rutile SnO2 (P42/mnm) | LAK (remark: doubtful: it includes the strain energy of another functional's geometry) | ΔEf: -2.0 eV atom⁻¹; vs experiment: formation enthalpy -138.8 kcal/mol (rutile)
Mg2LiY (P4/mmm, no. 123), 3 + 3 superlattice | DFT-HSE06 | ΔEf: -0.1 eV atom⁻¹
ZrTaSiGe3 (Pmm2), 1 + 1 superlattice | PET-MAD-S 1.6 (machine-learned potential) | ΔEf: -0.2 eV atom⁻¹
TaIr3 (P6_3/mmc, no. 194) | DFT-PBEsol | ΔEf: -0.7 eV atom⁻¹